Bis(cyclopentadienyl)ruthenium adsorbed on TiN(111), with a full layer of F in the places of the next N (0.93 nm² cell, gas at 10 Pa) was studied in transition-state theory on r2SCAN+rVV10 (remark: not checked against measurements), where its common logarithm of the fraction of sites occupied by the intact molecule at equilibrium at 250 °C, disregarding reactions equals -8.1.
H2 adsorbed on amorphous Si3N4 with 4.3 NH2 and 4.3 NH per nm², carrying the product of N-H* + Ru(C6H6)(chd) → N-Ru(C6H6)(chd·H)* (1.16 nm² supercell, gas pressure 10 Pa) was studied in transition-state theory on ωB97M-V//r2SCAN+rVV10 (remark: not checked against measurements; one patch of a glass that a learned potential made; the precursor's own reaction is doubtful; the slab has a lower form), where its common logarithm of the fraction of sites occupied by the intact molecule at equilibrium at 250 °C, disregarding reactions equals -7.4.
Within transition-state theory on optB88-vdW//r2SCAN+rVV10, trichloro(cyclopentadienyl)hafnium adsorbed on a full inhibitor layer of (dimethylamino)trimethylsilane (bound by SiMe3(NMe2) → SiC5H14N* + ½ H2; 2.0 per nm²), less one molecule per cell, on pristine W(110) (1.48 nm² supercell, gas pressure 10 Pa) (remark: not checked against measurements; with estimated vibrations) is found to have a common logarithm of the fraction of sites occupied by the intact molecule at equilibrium at 250 °C, disregarding reactions of 0.0.
Pyrrole adsorbed on amorphous Al2O3 with 7.2 OH per nm² (1.11 nm² cell, gas at 10 Pa) was studied in transition-state theory on HSE06-D3(BJ)//r2SCAN+rVV10 (remark: not checked against measurements; includes a surface proton's move; one patch of a glass that a learned potential made; the slab has a lower form), where its common logarithm of the fraction of sites occupied by the intact molecule at equilibrium at 250 °C, disregarding reactions equals -2.8.
Within transition-state theory on rev-vdW-DF2//r2SCAN+rVV10, bis(ethylbenzene)molybdenum adsorbed on pristine Mo(110) (1.12 nm² supercell, gas pressure 10 Pa) (remark: this method missed its lab check on desorption; a structure isn't fully relaxed; crowded by its periodic images; the adsorbed molecule has a nearly broken bond) is found to have a common logarithm of the fraction of sites occupied by the intact molecule at equilibrium at 250 °C, disregarding reactions of 0.0.
Within transition-state theory on r2SCAN+rVV10, tris(dimethylamino)(methyl)silane adsorbed on methylated amorphous SiO2 with 2.8 Si-CH3/nm² and 1.4 OH/nm² (model of SiOCH) (1.45 nm² supercell, gas pressure 10 Pa) (remark: not checked against measurements; one patch of a glass that a learned potential made; the slab may have a lower form) is found to have a common logarithm of the fraction of sites occupied by the intact molecule at equilibrium at 250 °C, disregarding reactions of -6.5.
Within transition-state theory on HSE06-D3(BJ)//r2SCAN+rVV10, (cyclopentadienyl)tris(dimethylamido)hafnium adsorbed on a full inhibitor layer of butyltrihydroxysilane (bound by Si(nBu)(OH)3 + OH* → SiC4H11O3* + H2O; 4.2 per nm²) on amorphous HfO2 with 6.7 OH/nm² (1.19 nm² supercell, gas pressure 10 Pa) (remark: not checked against measurements; one patch of a glass that a learned potential made; the reference layer relaxed to a lower form; with estimated vibrations) is found to have a common logarithm of the fraction of sites occupied by the intact molecule at equilibrium at 250 °C, disregarding reactions of -8.7.
TaCl5 adsorbed on a full inhibitor layer of aniline (bound by aniline → C6H6N* + ½ H2; 1.9 per nm²), less one molecule per cell, on pristine Ru(0001) (1.57 nm² supercell, gas pressure 10 Pa) was studied in transition-state theory on optB88-vdW//r2SCAN+rVV10 (remark: not checked against measurements; with estimated vibrations), where its common logarithm of the fraction of sites occupied by the intact molecule at equilibrium at 400 °C, disregarding reactions equals 0.0.
Si2H6 adsorbed on Si(110), with one H on each top Si atom (1.25 nm² cell, gas at 10 Pa) was studied in transition-state theory on optB88-vdW//r2SCAN+rVV10 (remark: not checked against measurements), where its common logarithm of the fraction of sites occupied by the intact molecule at equilibrium at 250 °C, disregarding reactions equals -8.1.
Within transition-state theory on rev-vdW-DF2//r2SCAN+rVV10, H2O adsorbed on a full inhibitor layer of 2,2,6,6-tetramethyl-3,5-heptanedione (enol) (bound by Hthd → C11H19O2* + ½ H2; 1.3 per nm²) on pristine Cu(111) (1.48 nm² supercell, gas pressure 10 Pa) (remark: r2SCAN+rVV10 missed its lab check on layers' densities and losses; includes a rearrangement of the surface) is found to have a common logarithm of the fraction of sites occupied by the intact molecule at equilibrium at 250 °C, disregarding reactions of -5.9.
MoCl5 adsorbed on a full inhibitor layer of bis(dimethylamino)dimethylsilane (bound by SiMe2(NMe2)2 + H* → SiC4H12N* + C2H7N; 3.1 per nm²), less one molecule per cell, on amorphous Ta2O5 with 4.7 OH per nm² (1.27 nm² cell, gas at 10 Pa) was studied in transition-state theory on HSE06-D3(BJ)//r2SCAN+rVV10 (remark: not checked against measurements; one patch of a glass that a learned potential made; the adsorbed precursor is ionized, so this holds only at about one per cell; the slab has a lower form; with estimated vibrations), where its common logarithm of the fraction of sites occupied by the intact molecule at equilibrium at 400 °C, disregarding reactions equals -6.4.